crystal, space group, system, theory, remark, result
gas-phase dissociative ionization e⁻ + Ti(NMe2)3(SMe) → Ti(NMe2)3⁺ + SMe + 2 e⁻, -, -, B2GP-PLYP-D3(BJ)//ωB97X-D3(BJ), not checked against measurements, thermodynamic threshold energy at 0 K 8.96 eV
"bare tetragonal SrTiO3(001), TiO2-ended, after 5.0 O per nm² were each replaced by 2 Br", -, "removal of one surface atom as TiBr4(g), cell area 1.21 nm²", rev-vdW-DF2//r2SCAN+rVV10, "not checked against measurements; a rebuilt layer, which a real surface needn't reach; an upper bound", "ΔE_removal at the most favorable site found, with any ligands drawn from the surface 2.25 eV"
amorphous In-Ga-Zn oxide (In:Ga:Zn = 1:4:1), -, "Ga atom (bonded to 5 O at 1.86 to 2.09 Å), defect-free, quenched sample 7", LAK on r2SCAN geometries, such values missed their lab check; a learned potential made the glass, NQCC C_Q for Ga-71 -10.0 MHz
2H-WSe2, P63/mmc, "P on Se's site, net spin 1 μB at charge 0 and 0 μB at charge -1", DD-r2SCAN, depends on the cell's size; such values missed their lab check, emission FWHM at 0 K for electron capture in charge state 0 0.06 eV; emission bandwidth at 0 K for hole capture by a center of charge -1 0.04 eV
"three-coordinated Si dangling-bond site (all three neighbours O) near the interface of SiO2 on a Si(001) substrate, interface model 2", -, "2.6 Å into the amorphous SiO2 from interface 1, total charge 0, reaction: Si• + HF → Si-F + H", HSE06 hybrid DFT, one path at one site in one model; may include a change elsewhere in the stack; not checked against measurements, reaction energy for infinitely separated reactants and products -1.02 eV
substitutional phosphorus on an tungsten site in a-W36Si14N50, -, avg. over sites, r2SCAN meta-GGA, not checked against measurements; a learned potential made the glass; some hops don't start from their lowest state; the glass settled further at some sites; sites were chosen for an easy hop of the host's atom, activation barrier for a jump into an adjacent vacant W site 1.10 eV
"N2O adsorbed on Ge(100)-(2×1) with one OH and one H per dimer, all OH on the same side of the row", -, "molecular adsorption, coverage 0.78 nm⁻²", HSE06-D3//r2SCAN+rVV10, "not checked against measurements; at best metastable, as a reacted form is lower in r2SCAN+rVV10", adsorption energy E_ads (negative = exothermic) -0.28 eV
reaction SiH4* → SiH3* + H* on Ni-terminated δ-Ni2Si(100) (axes b < a < c) precovered with 1.9 (EtCp) per nm², -, A = 1.57 nm², harmonic transition-state theory on optB88-vdW//rev-vdW-DF2, the same calculation in rev-vdW-DF2 missed its lab check on clean surfaces' barriers; any barrier to entering the layer is left out, "log10 of the reactive uptake coefficient at 300 °C, excluding site blocking by the layer 0.0"
Mn-doped wurtzite ZnO with Mn on 16.7% of cation sites, -, "zero stress, one Zn40Mn8O48 special quasirandom structure (SQS)", r2SCAN meta-GGA, "the same calculation in HSE06 missed its lab check; a structure has almost no gap, so the k-mesh may be too coarse", calculated VBM–CBM gap (counting any defect levels) 0.03 eV
amorphous InGaZnO_x (In/Ga/Zn molar ratio 1/3/2), -, "Ga atom (bonded to 4 O; to 5 O without the defect; 2.42 Å from the defect) at an O vacancy (charge +2; the missing O was bonded to 1 In, 2 Ga and 1 Zn; nearest metals In at 2.1 Å, Zn at 2.3 Å, Ga at 2.4 Å, Ga at 2.4 Å and In at 2.8 Å)", r2SCAN meta-GGA, "not checked against measurements; a learned potential made the glass; without the cell's charged background, about 0.2 eV higher per unit of positive charge; with the core hole its sign may differ", initial-state chemical shift of the Ga 1s binding energy from its mean in the defect-free film 0.15 eV; initial-state chemical shift of the Ga 1s XPS binding energy from the same atom's defect-free value 0.29 eV
atomic Al adsorbed on Al/Co-terminated CoAl(110) precovered with 14.3 Al per nm², -, A = 0.91 nm², rev-vdW-DF2, -, shortest Al_ads–Al_surf distance 2.68 Å
Rh segregated at the Σ5 (210)[001] symmetric tilt grain boundary in bcc Mo, -, "solute swapped for a Mo atom 0.3 Å from the plane of the boundary, one per 0.89 nm² of boundary area", r2SCAN meta-GGA, this method missed its lab check, "solute segregation energy, referenced to a substitutional site in bulk Mo (negative values favour segregation) -1.20 eV"
S_N-doped cubic BN (F-43m) at 1.56% N-site occupancy (1.3×10^21 cm^-3), -, "periodically repeated neutral dopants, lattice constants fixed at the undoped r2SCAN values, no SOC", TASK on r2SCAN geometries, the same calculation in HSE06 missed its lab check, "calculated energy gap change due to doping, between the band edges of host character -0.179 eV"
amorphous InGaZnO_x (In/Ga/Zn molar ratio 1/2/1), -, "O atom (bonded to 2 Ga and 1 Zn; to 3 Ga without the defect; 3.90 Å from the defect) at an O vacancy with one H 2.4 Å away (charge -1; as H on metal; the missing O was bonded to 3 Ga; the metals nearest to the vacant site are Ga at 1.4 Å, Zn at 2.0 Å, Ga at 2.3 Å, Zn at 3.0 Å and Ga at 3.2 Å)", r2SCAN meta-GGA, "not checked against measurements; a learned potential made the glass; metals trap two of the electrons, and in HSE06 such forms are almost never as stable as charge +1; without the cell's charged background, about 0.2 eV higher per unit of positive charge; with the core hole its sign may differ", initial-state chemical shift of the O 1s binding energy from its mean in the defect-free film -0.44 eV; initial-state chemical shift of the O 1s XPS binding energy from the same atom's defect-free value -0.25 eV
gaseous ZnPh, -, name: phenylzinc, binary-encounter-Bethe (BEB) theory on G0W0 levels//ωB97X-D3(BJ), this method missed its lab check, peak electron-impact total ionization cross section (TICS) 17.5 Å²
adsorbed SiH3SiH2SiH2 on dmap-precovered (1.9 nm⁻²) Ni/Si-terminated NiSi(111), -, "1.54 nm² cell, dmap: 1-dimethylamino-2-propoxide", rev-vdW-DF2, this method missed its lab check on clean surfaces; the layer has a lower arrangement that the search missed; the clean surface's cell may differ in width, weakening of adsorption relative to the clean surface (positive if weaker) 0.04 eV